Compound, Case, Method, Remark, "log10(k_f/s⁻¹) at 200 °C, per site at unit coverages", "log10(k_f/s⁻¹) at 300 °C, per site at unit coverages", "log10(k_f/s⁻¹) at 400 °C, per site at unit coverages"
HCOOH* + O* → HCOO* + OH* on Mo(110) (6.2 O/nm² precoverage), lateral cell area: 1.12 nm², harmonic transition-state theory on r2SCAN+rVV10//rev-vdW-DF2, "the same calculation in rev-vdW-DF2 missed its lab check on clean surfaces' barriers; the layer rearranges into a higher form than its reference, and a lower one may exist", 11.4, 11.7, 11.8